Crystal & System & Functional & Remark & Hafnium 4f7/2 core-electron binding energy shift (ΔCEBE) from the same level in the substrate [eV] \\
\hline
non-crystalline HfO$_2$ carrying 6.7 OH per nm² of surface & surface Hf atom (bonded to 7 O; 2.6 Å below the adsorbate-free surface's top heavy atom) beside intact adsorbed Ta(NMe2)5, adsorbate coverage of 0.84 per nm² & HSE06 ΔSCF on r2SCAN+rVV10 geometries & its lab check passed, but had no case like this; one small patch, and a learned potential made the glass; a bond of the surface opens; less sure for a transition metal in a compound & 0.59 \\